Task: estimate the r2SCAN result for GdSn₂₂NbO₄₈ (No. 35).
Answer: heat of formation -1.98 eV/atom